First-principles data

We ran DFT-PBEsol on a neutral Ru vacancy in SrRuBi2 (space group C2/m) (32-atom cell) (remark: doubtful) and found that its mean density of states in a window of roughly ±0.4 eV centred on E_F is 0.479 states/eV per atom.